Crystal & Case & Functional & Remark & Result \\
\hline
CH$_3$I on Al-terminated NiAl(100) & - & rev-vdW-DF2 & this method missed its lab check & adsorption energy (negative values indicate binding) -0.74 eV; formation energy referenced to gas-phase CH$_4$, HI and H$_2$ -0.08 eV \\
NF$_3$ adsorbed on the hydroxylated (010) surface of β-Ga$_2$O$_3$ bearing 5.8 terminal OH/nm² and 5.8 bridging OH/nm² & intact molecule, surface coverage 0.73 nm^-2 & ωB97M-V//r2SCAN+rVV10 & not checked against measurements; at best metastable, as a reacted form is lower in r2SCAN+rVV10 & E$_{ads}$ (negative for stable adsorption) -0.34 eV \\
hexafluoroacetylacetone (enol) adsorbed on amorphous HfO2 with 6.7 F per nm² & intact molecule, surface coverage 0.84 nm^-2 & RPBE-D3//r2SCAN+rVV10 & not checked against measurements; one small patch, and a learned potential made the glass; the surface is metastable, as it has a lower form; a bond of the surface opens & E$_{ads}$ (negative for stable adsorption) -0.46 eV \\
HCOOH adsorbed on CH$_2$CHCH$_2$-precovered Ir(111) with 2.9 CH$_2$CHCH$_2$ per nm² & 1.03 nm² of surface per periodic cell & r2SCAN+rVV10//rev-vdW-DF2 & the same calculation in rev-vdW-DF2 missed its lab check on clean surfaces & adsorption energy (negative values indicate binding) -0.86 eV; change in adsorbate binding energy from the clean surface (positive = weakened, negative = strengthened) 0.10 eV \\
MoO$_2$F$_2$ adsorbed on CO-precovered Mo(110) with 10.7 CO per nm² & 1.12 nm² of surface per periodic cell & rev-vdW-DF2 & this method missed its lab check on clean surfaces & adsorption energy (negative values indicate binding) -2.43 eV \\
HfCp(NMe2)3 adsorbed on θ-TaN(0001), with a full layer of NH in the places of the next N & intact molecule, surface coverage 1.12 nm^-2 & rev-vdW-DF2 & not checked against measurements; an idealized termination & E$_{ads}$ (negative for stable adsorption) -0.81 eV \\
TiBr$_4$ adsorbed on Al-terminated γ-TiAl(110) precovered with 8.8 H per nm² & 1.37 nm² of surface per periodic cell & RPBE//rev-vdW-DF2 & the same calculation in rev-vdW-DF2 missed its lab check on clean surfaces & adsorption energy (negative values indicate binding) -1.42 eV; change in adsorbate binding energy from the clean surface (positive = weakened, negative = strengthened) -0.24 eV \\
SiH3N(CH3)2 adsorbed on Si-terminated MnP-type RhSi(011) (axes b < a < c) precovered with 12.6 Si per nm² & 1.58 nm² cell & rev-vdW-DF2 & this method missed its lab check on clean surfaces; the search may have missed a lower arrangement of the layer & adsorption energy (negative values indicate binding) -0.84 eV \\
adsorbed atomic I on Si-terminated NbSi$_2$(10-12) precovered with 7.8 × 10¹⁴ F atoms/cm² & 1.53 nm² of surface per periodic cell & rev-vdW-DF2 & this method missed its lab check on clean surfaces; the surface itself rearranges; the layer has a lower arrangement that the search missed & adsorption energy (negative values indicate binding) -2.71 eV; change in adsorbate binding energy from the clean surface (positive = weakened, negative = strengthened) 0.10 eV \\
O$_3$ adsorbed on the (211) face of rhodium with an existing adlayer of 1.7 acac/nm² & 1.78 nm² cell, acac: acetylacetonate & r2SCAN+rVV10//rev-vdW-DF2 & the same calculation in rev-vdW-DF2 missed its lab check on clean surfaces; the energy of spin polarization is rev-vdW-DF2's; an adsorbed state may be short-lived; only a state on top of the layer, and a chemisorbed one may have been missed; it may split as it lands; the slab's lower magnetic state isn't used & adsorption energy (negative values indicate binding) -0.58 eV \\
SiCl$_4$ on Ni/Si-terminated NiSi(111) in the presence of preadsorbed CH$_2$CHCH$_2$ (1.7 × 10¹⁴ cm⁻²) & 1.16 nm² of surface per periodic cell & RPBE//rev-vdW-DF2 & the same calculation in rev-vdW-DF2 missed its lab check on clean surfaces & adsorption energy (negative values indicate binding) 0.26 eV; change in adsorbate binding energy from the clean surface (positive = weakened, negative = strengthened) 0.02 eV \\
MoO$_2$Cl$_2$ adsorbate on tetragonal MoSi$_2$(112) (Si termination) precovered with CH$_3$ at 6.5 nm⁻² & 1.24 nm² of surface per periodic cell & rev-vdW-DF2 & this method missed its lab check on clean surfaces; the surface itself rearranges; the layer rearranges into a higher form than its reference, and a lower one may exist; it may split as it lands; the layer has a lower arrangement that the search missed; may include a further rebuilding of the surface & adsorption energy (negative values indicate binding) -2.50 eV \\